Computed values

With HSE06-D3(BJ)//r²SCAN+rVV10, we obtain for the reaction O-H* + Cu(hfac)2 → O-Cu(hfac)* + Hhfac (first ligand exchange) on α-cristobalite SiO2(101) with 4.9 single Si-OH groups per nm² (surface cell area 1.63 nm²) (remark: r2SCAN+rVV10 missed its lab check on barriers; crowded by its periodic images; the saddle may be that of another motion) a forward reaction barrier from the adsorbed state of 0.88 eV, a ΔE‡ measured from the infinitely separated reactants of -0.31 eV and an activation energy of the reverse reaction starting from an intermediate of 0.14 eV.
With r²SCAN on r²SCAN+rVV10 geometries, we obtain for the reaction Si-O + HF → Si-F + H-O of one molecule with one Si-O bond in non-crystalline La2Si2O7 (local geometry of one site picked for a low-energy final state: 1.64 Å bond from the attacked Si (4 O ligands) to the leaving O (bound to 1 Si and 2 La, angles to the bond 96° and 108°)) (remark: barely checked against measurements; a learned potential made the glass; other bonds change too; probably about 0.2 eV too low, to judge by coupled cluster on molecules; the search is unsure in glasses with a metal; the highest of 2 saddles; includes the molecule's move from another atom, where it may react more easily; a higher saddle may lie on the way) an energy barrier relative to the most stable pre-reaction complex at the bond of 1.10 eV.
With ωB97M-V//r²SCAN+rVV10, we obtain for the ligand transfer F* + GaCl3 → Cl* + GaFCl2, which hands Cl to a top Sc atom (originally bonded to 5 F) on 5-fold site on the ScF3(100) surface (surface unit cell of 1.62 nm²) (remark: r2SCAN+rVV10 missed its lab check on barriers; no saddle was found) an intrinsic barrier from the adsorbed state of 2.56 eV.
With HSE06-D3(BJ)//r²SCAN+rVV10, we obtain for the reaction O-H* + O-InMe2* → (O)2InMe* + CH4 (later ligand exchange; following O-H* + InMe3 → O-InMe2* + CH4; the grafted In is bonded to two O of the surface) on hydroxylated m-HfO2(001) surface with 7.6 nm⁻² of bridging OH (1.06 nm² surface cell) (remark: r2SCAN+rVV10 missed its lab check on barriers) an activation energy of 1.20 eV and an activation barrier for the reverse reaction, starting from the adsorbed products of 1.45 eV.
With rev-vdW-DF2//r²SCAN+rVV10, we obtain for the reaction N2H4 → NHNH2* + H* (dissociative adsorption) on GaAs(110) surface, no adsorbates or surface termination groups (surface cell area 1.35 nm²) (remark: r2SCAN+rVV10 missed its lab check on barriers) a forward reaction barrier from the adsorbed state of 1.77 eV, a ΔE‡ measured from the infinitely separated reactants of 0.54 eV and a reverse barrier height E_b,rev of 0.88 eV.
With rev-vdW-DF2//r²SCAN+rVV10, we obtain for the etch step *YF2 + *O + HF(g) + HF(g) → *YF2-F + *O-H + HF(g) (HF splitting its H-F bond over YF2 and O, with a second HF as the proton's relay) on fluorinated cubic bixbyite Y2O3(111) (bridging F: 3.1 nm⁻²) (1.94 nm² supercell) (remark: not checked against measurements; a barrierless path may exist; a higher saddle may lie on the way; no saddle was found) a reaction barrier relative to the initial structure of the pathway of 1.15 eV.
Calculations on the reaction O-AlMe(OiPr)* + O3 → O-AlMe(OCMe2-OOOH)* (oxidant's insertion; following O-H* + AlMe2(OiPr) → O-AlMe(OiPr)* + CH4; the grafted Al is bonded to one O and one OH of the surface) on hydroxylated (0001) surface of α-Al2O3 with a bridging OH density of 15.3 nm⁻² (surface cell area 1.37 nm²) with r²SCAN+rVV10 (remark: not checked against measurements; a barrierless path may exist; a higher saddle may lie on the way; a lower path may exist; a spin crossing wasn't calculated; an electron probably moves on adsorption; its electronic state is in doubt; one determinant describes ozone poorly; the surface has already gained unpaired spins) yield a forward reaction barrier from the adsorbed state of 0.90 eV.
Calculations on the ligand transfer F* + SiHCl(CH3)2 → Cl* + SiHF(CH3)2, which hands Cl to a top In atom (originally bonded to 3 O and 3 F) on surface-fluorinated bixbyite In2O3(111) (F coverage: 3.4 atoms/nm²) (surface unit cell of 1.78 nm²) with HSE06-D3(BJ)//r²SCAN+rVV10 (remark: r2SCAN+rVV10 missed its lab check on barriers; the reagent may bind far more strongly at the surface's O) yield an intrinsic barrier from the adsorbed state of 0.78 eV and an E_a,overall (largest rise from any state to a later one, incl. desorption) of 0.78 eV.
With r²SCAN+rVV10, we obtain for the etch step PF3(g) → F (on 1 Ge) + PF2 (on 1 Ge) (PF3 breaking its P-F bond) on bare Ge(111), with adatoms and rest atoms (2×2) (1.66 nm² cell) (remark: not checked against measurements; a lower path may exist) a ΔE‡ relative to the adsorbed reactants of 1.02 eV, a transition-state energy minus the sum of the isolated reactant energies of 0.70 eV, a back-reaction barrier of 0.89 eV and an overall E_a (max. rise from any state to a later state) of 1.02 eV.
Calculations on the reaction Ga(CH3)3(g) + NH2* → NH(Ga(CH3)2)* + CH4(g) (exchange with a surface group; the two bonds swap partners) at a surface Ga atom on otherwise clean GaN(10-10) (a neighbouring N bears H, 1.32 nm² cell) with HSE06-D3(BJ)//r²SCAN+rVV10 (remark: not checked against measurements; a higher saddle may lie on the way; the saddle covers only a later part of the step) yield an E_a from the start of the path of 1.57 eV and a ΔE‡ measured from the infinitely separated reactants of -1.58 eV.
With rev-vdW-DF2//r²SCAN+rVV10, we obtain for the etch step (*Si)3SiCl + HF(g) → (*Si)2SiClF + *SiH (HF breaking the Si-Si back bond) on Si(111) surface with each topmost Si atom bonded to one H atom (1.15 nm² supercell) (remark: r2SCAN+rVV10 missed its lab check on barriers; other bonds change too) a ΔE‡ relative to the adsorbed reactants of 1.89 eV, a transition-state energy minus the sum of the isolated reactant energies of 1.67 eV and a back-reaction barrier of 1.85 eV.
Calculations on the etch step *PH2 + *PH → *P + PH3(g) (PH3 forming from PH2 and a neighbouring PH; once the site has reacted with 3 HF) on InP(110) at zero adsorbate coverage (surface unit cell of 1.47 nm²) with rev-vdW-DF2//r²SCAN+rVV10 (remark: not checked against measurements; a higher saddle may lie on the way; the initial surface may have a lower form; the reference surface relaxed to a lower form; the saddle covers only a later part of the step) yield an activation barrier of 1.04 eV.
Calculations on the etch step SOCl2(g) → Cl (on 1 Ga) + SOCl (on 1 P) (SOCl2 breaking its S-Cl bond) on GaP(110) at zero adsorbate coverage (surface unit cell of 1.25 nm²) with rev-vdW-DF2//r²SCAN+rVV10 (remark: not checked against measurements) yield an intrinsic barrier from the adsorbed state of 0.01 eV, a relative energy of the transition state, with the separated reactants as zero of -0.71 eV, a transition-state energy relative to the final state, E_TS − E_FS of 0.93 eV and an effective barrier, defined as the largest rise from any state to a later state of 0.01 eV.
With r²SCAN+rVV10, we obtain for the etch step *Zn + *OH + HCl(g) + H2O(g) → *Zn-Cl + H2O(g) + H2O(g) (HCl turning OH into H2O, with H2O as the proton's relay) on ZnO(0001) (wurtzite), hydroxylated with 5.6 bridging OH/nm² (1.08 nm² supercell) (remark: not checked against measurements; a spin crossing wasn't calculated; no saddle was found; the polar slab has an unscreened field) a reaction barrier relative to the initial structure of the pathway of 0.00 eV.
With rev-vdW-DF2//r²SCAN+rVV10, we obtain for the etch step (*GeH)(*Si)2Si(OH) + H2O(g) → (*GeH)(*Si)Si(OH)2 + *SiH (H2O breaking the Si-Si back bond) on Si0.5Ge0.5(100) with Si–Ge dimers carrying OH on Si and H on Ge, on alternate sides of the row (initial-state d(Si–O) = 1.66 Å, d(Si–Si) = 2.35, 2.37 Å, d(Si–Ge) = 2.47 Å, 1.22 nm² surface cell) (remark: r2SCAN+rVV10 missed its lab check on barriers; one random arrangement of the alloy) an intrinsic barrier from the adsorbed state of 1.61 eV, a relative energy of the transition state, with the separated reactants as zero of 1.00 eV and a transition-state energy relative to the final state, E_TS − E_FS of 1.51 eV.
With ωB97M-V//r²SCAN+rVV10, we obtain for the reaction O-H* + O-HfCl3* → (O)2HfCl2* + HCl (later ligand exchange; following O-H* + HfCl4 → O-HfCl3* + HCl; the grafted Hf is bonded to two O and one OH of the surface) on amorphous Ta2O5 with 4.7 OH/nm² (surface cell area 1.27 nm²) (remark: r2SCAN+rVV10 missed its lab check on barriers; may be largely strain; one patch of a glass that a learned potential made) an activation barrier of 1.09 eV, a reverse activation barrier, largest minimum-to-saddle rise of 0.26 eV and an E_a,overall incl. desorption (largest energy increase from any state to a later one) of 1.15 eV.